Calculated properties

We ran MACE-MPA-0 (machine-learned potential) on a (11-20)-oriented NbAlN₂ surface (R-3m) (film thickness 7.2 Å) and found that its γ_surf is 2.11 J/m2.
When a (010)-oriented GaIn₂Sb₂As surface (Cm) (film thickness 6.7 Å) is calculated with MACE-MPA-0+D3(BJ) (machine-learned potential), the γ_surf is 0.62 J/m2.
When a (110)-oriented zinc blende gallium antimonide surface (F-43m) (film thickness 17.6 Å) is calculated with PET-MAD-S 1.6+D3(BJ) (machine-learned potential), the γ_surf is 0.70 J/m2.
We ran revPBE on a (100)-oriented hafnia surface (P4₂/nmc) (film thickness 3.6 Å) (remark: doubtful: it includes the strain energy of another functional's geometry) and found that its γ_surf is 0.73 J/m2.